Calculated properties

the reaction NiCp2* → Ni(cyclo[CCHCHCHCH])(Cp)* + H* on Ni/Si-terminated NiSi(111) was studied in RPBE//rev-vdW-DF2 (remark: this method puts whole depositions too far uphill), where its reaction energy relative to isolated adsorbed species, without coadsorbate interactions equals -1.19 eV. Within ωB97M-V//r2SCAN+rVV10, ZrCl4 on the fluorinated (111) surface of bixbyite In2O3 carrying 3.4 bridging F atoms per nm² (non-dissociative adsorption, θ = 0.56 nm⁻²) (remark: not checked against measurements; a bond of the surface opens) is found to have an electronic adsorption energy ΔE_ads, exothermic negative of -2.87 eV. the antipolar Pbca polymorph of Hf0.5Zr0.5O2 co-substituted with gadolinium (3.12% of metal sites) and gallium (3.12% of metal sites) and compensated by oxygen vacancies (1.56% of oxygen sites) (relaxed lattice parameters and positions (zero stress), one Hf15Zr15GdGaO63 SQS, no configurational averaging) was studied in r2SCAN+rVV10, where its effective CN of Ga equals 4.9, its mean bond length of gallium atoms equals 1.970 Å, its effective CN of O equals 3.4 and its mean bond length of oxygen atoms equals 2.134 Å. Within scalar-relativistic r2SCAN, an isolated pair of neutral Br and Xe atoms (lowest electronic state found, positive if the Xe end is positive) is found to have an electric dipole moment at an internuclear distance of 0.7 Å of -1.02 D, an electric dipole moment at an internuclear distance of 0.8 Å of -0.51 D, an electric dipole moment at an internuclear distance of 0.9 Å of -0.12 D, an electric dipole moment at an internuclear distance of 1 Å of -0.06 D, an electric dipole moment at an internuclear distance of 1.1 Å of -0.17 D and an electric dipole moment at an internuclear distance of 1.2 Å of -0.24 D. Ru on S's site in free-standing monolayer 2H-MoS2 was studied in dielectric-dependent range-separated hybrid r2SCAN (remark: such values missed their lab check), where its donor level (0/+) above Ev equals 0.73 eV, its donor level (0/+) below Ec equals 2.02 eV, its position of the +1/0 defect transition level relative to E_vac equals -5.92 eV, its acceptor level (−/0) above Ev equals 2.47 eV, its acceptor level (−/0) below Ec equals 0.28 eV and its position of the 0/-1 defect transition level relative to E_vac equals -4.19 eV. Within DFT-PBEsol, O-deficient t-HfO2 (P42/nmc) with 3.12% of O sites vacant and uncompensated (Hf32O62 cell, energetically most favorable orientation of this phase when held to the polar phase's (111) plane at +2% equibiaxial strain) (remark: not checked against measurements; the tetragonal cell is distorted, and is tetragonal only on average) is found to have a mean high-frequency relative permittivity of 5.54. NiAl (nickel monoaluminide) (Pm-3m, no. 221) (compressed along the [111] axis, cell otherwise free to relax) was studied in RPBE (remark: past the first instability in r2SCAN), where its compressive true stress σ_true at 12% compressive strain equals 58.3 GPa, its compressive true stress σ_true at 14% compressive strain equals 75.1 GPa, its compressive true stress σ_true at 16% compressive strain equals 94.3 GPa, its compressive true stress σ_true at 18% compressive strain equals 116.7 GPa, its compressive true stress σ_true at 20% compressive strain equals 142.6 GPa and its compressive true stress σ_true at 22% compressive strain equals 172.7 GPa. single Ir atom on freestanding 1H-MoSe2 monolayer with two adjacent Se column vacancies (four Se atoms missing) was studied in r2SCAN+rVV10 (remark: this method missed its lab check), where its binding energy at the global-minimum site with respect to the free atom, positive if bound equals 6.62 eV, its energy of the transition state for crossing the sheet, with the free atom as zero equals -6.04 eV, its most favorable site energy measured from bulk iridium equals 0.97 eV, its energy at the through-sheet saddle point with respect to bulk iridium equals 1.54 eV, its lowest-energy-site energy with respect to an adatom on the pristine monolayer equals -3.72 eV and its energy of the penetration transition state referenced to the adatom on the pristine sheet equals -3.14 eV.